DFT results

* polar o-phase (Pca21) HfO2 (101) film with 8 layers of metal ions and vacuum on both sides, 1 by 2 cell, polar axis c, positive face takes up 1 OH⁻ and negative face an equal number of H⁺ per 73 Å² cell: r²SCAN+rVV10 (remark: not checked against measurements; sensitive to the arrangement of H; the k-mesh can miss a band edge) electron affinity (from the bulk band edge, polarization's positive face) 1.27 eV, electron affinity (from the bulk band edge, polarization's negative face) 2.20 eV
* polar o-phase (Pca21) Hf0.5Zr0.5O2 (110) film with 8 layers of metal ions and vacuum on both sides, [001] polar axis, layer-by-layer Hf/Zr ordering, biaxial strain ε = -3%, adsorbate-free: HSE06 on r²SCAN+rVV10 geometries (remark: not checked against measurements; it may have no barrier to the lower form; only metastable; the k-mesh can miss a band edge) electron affinity (from the bulk band edge, mean of both faces) 1.02 eV